crystal & symmetry & method & remark & formation energy from the elements [eV per atom] \\
\hline
NaLiMgC2O6 & R3 & r²SCAN & doubtful: it includes the strain energy of another functional's geometry & -2.05 \\
Rb4PdPtC4 & C2/m & PBE & - & -0.08 \\
NaLiCu2O2 & Immm & r²SCAN & - & -1.16 \\
L10 CoNi & - & SevenNet-0 (machine-learned potential) & - & 0.04 \\